Computed values

the Mo3B2(201) [P4/mbm]/C(110) [Fd-3m] interface was studied in r2SCAN+rVV10, where its shortest distance across equals 1.63 Å. P-3m1 PtSe2(0001) on F-43m BAs(110) was studied in r2SCAN+rVV10 (remark: this method failed a lab check: work of separation), where its work of separation equals 0.34 J/m². Within r2SCAN, the VPd3/SiGe(110) metal-semiconductor junction is found to have an interface energy of -0.48 J/m². the Pd3Be–a-ZrO2 interface was studied in r2SCAN with HSE06 band edges (remark: a learned potential made the glass; doubtful), where its hole barrier equals 3.324 eV.